DFT results

| Formula | Space group | System | experiment | Theory | Result |
|---|---|---|---|---|---|
| SbFeSe3 | R3 | - | - | HSEsol | computed largest energy gap near the Fermi level 1.064 eV; computed gap between the highest occupied and lowest unoccupied levels 1.064 eV; largest local magnetic moment (spin contribution) 3.641 μ_B |
| InGaO3 | R3c | neutral Ga-on-In antisite, 40-atom cell | undoped InGaO3 (β-Ga2O3 type, C2/m): band gap 3.3 eV (approximate) | HSE06@PBE | computed largest energy gap near the Fermi level 3.253 eV; computed gap between the highest occupied and lowest unoccupied levels 3.253 eV |
| ordered In0.5Ga0.5Se | - | two-dimensional (2D) nanosheet | - | PBEsol | computed largest energy gap near the Fermi level 1.663 eV; computed gap between the highest occupied and lowest unoccupied levels 1.663 eV |
| Mg3In2SiO8 | P1 | - | - | SCAN | computed largest energy gap near the Fermi level 2.944 eV; computed gap between the highest occupied and lowest unoccupied levels 2.944 eV |